Simulation summary

TiAl3 (space group R-3m); r2SCAN meta-GGA; mean atomic volume: 16.4 A^3/atom
BaMg3HgTe5 (space group P213); r2SCAN+rVV10; theoretical density: 5.01 g/cc; energy of cohesion: 3.11 eV atom⁻¹